LAK on r²SCAN geometries gives an In atom (with a share of the trapped electrons; neighbours O at 2.08, 2.09 and 2.13 Å; nearest metal In at 2.81 Å; 4.34 Å from the defect) at interstitial H (charge -1; as a hydroxyl; nearest metals Zn at 2.3 Å, In at 2.5 Å, In at 2.6 Å, In at 3.0 Å and Ga at 3.5 Å) in a-InGaZnO$_4$ (low density, 5.53 g/cc) (remark: such values missed their lab check, which had only other elements; a learned potential made the glass; metals trap two of the electrons, and in HSE06 such forms are almost never as stable as charge +1; includes a lasting rearrangement of the glass) a C_Q(¹¹⁵In) of -227 MHz and an asymmetry parameter of the nuclear quadrupole interaction of 0.38.